Calculated properties

Compound & Symmetry & System & Theory & Remark & Work function [eV] \\
\hline
Ti5In & Cmmm & (010) surface, 12.5 Å film & r2SCAN meta-GGA & - & 3.9 \\
(010) Hf1 Pd1 Si1 surface & P2$_{1}$/m & 5.8 Å slab & HSE06 hybrid DFT & - & 4.4 \\
(001) Ir6 Mn1 Ti5 surface & P2/m & 6.6 Å slab & HSE06 hybrid DFT & not the ground state & 4.8 \\
Ag2 Br6 Mo1 & - & Ag$_\text{Mo}$[0] center in a sheet, simulation box of 36 atoms & DFT (PBEsol) & - & 5.9 \\